{"formula": "(2×2)-O/Ru(0001) (0.25 ML, hcp hollow)", "case": "surface Ru atom (bonded to O and 9 Ru, and to Se of the adsorbate; 1.1 Å below the adsorbate-free surface's top heavy atom; one of 2 alike) beside reacted H2Se (split into HSe (on Ru) and H (on Ru)), adsorbed at an areal density of 0.99/nm²", "xc": "r2SCAN ΔSCF on r2SCAN+rVV10 geometries", "remark": "its lab check passed, but had no case like this; other products may be lower", "Ru 3d5/2 XPS peak position on a Fermi-referenced binding-energy scale calibrated with one measured line [eV]": 280.02, "Ru 3d5/2 relative binding energy (substrate line set to zero) [eV]": 0.03, "Ru 3d5/2 XPS shift due to initial-state effects, measured from the substrate's own peak [eV]": 0.11, "final-state contribution to the Ru 3d5/2 core-level shift relative to the substrate peak [eV]": -0.08}
{"formula": "RuAl(110) (clean surface)", "case": "surface Ru atom (bonded to H, 6 Al and 4 Ru, and to Si of the adsorbate; 0.1 Å above the adsorbate-free surface's top heavy atom; one of 2 alike) beside reacted SiH3Cl (split into SiH (on Ru), 2 × H (on Ru) and Cl (on Al and Ru)), adsorbed at an areal density of 1.00/nm²", "xc": "PBEsol ΔSCF on r2SCAN+rVV10 geometries", "remark": "its lab check passed, but had no case like this; its calibration, in a metal, may not carry over; other products may be lower", "Ru 3d5/2 XPS peak position on a Fermi-referenced binding-energy scale calibrated with one measured line [eV]": 279.01}